Computed values

According to DFT-PBEsol, Al2BiSe (space group R-3m) (remark: without LO-TO splitting) has a top zone-centre optical mode of 253 cm⁻¹. According to Stillinger-Weber (force field), Zn5Se4Te (space group I-4m2) (+2% isotropic strain within the (100) plane) (remark: without LO-TO splitting) has a top zone-centre optical mode of 322 cm⁻¹. According to DFT-PBEsol, Ti4Si3Ge (space group C2/m) (remark: without LO-TO splitting) has a top zone-centre optical mode of 359 cm⁻¹. According to DFT-PBEsol, Al4PAsSb2 (space group R3m) ([1-100]–[11-20] shear strain: +1.2%) (remark: without LO-TO splitting) has a top zone-centre optical mode of 415 cm⁻¹. At the PET-OMat-S (machine-learned potential) level, MgYFe4 (space group F-43m) (remark: without LO-TO splitting) shows a top zone-centre optical mode of 267 cm⁻¹. According to PET-OMat-S (machine-learned potential), Pt4Ag (space group R-3m) (remark: without LO-TO splitting) has a top zone-centre optical mode of 174 cm⁻¹. At the hybrid DFT (HSE06) level, Ba2TaSnO6 (space group P4/mmm) (uniaxial [110] strain of +1.5%) (remark: without LO-TO splitting) shows a top zone-centre optical mode of 645 cm⁻¹. At the hybrid DFT (HSE06) level, CaNi3Al2 (space group P6/mmm) (remark: without LO-TO splitting) shows a top zone-centre optical mode of 379 cm⁻¹.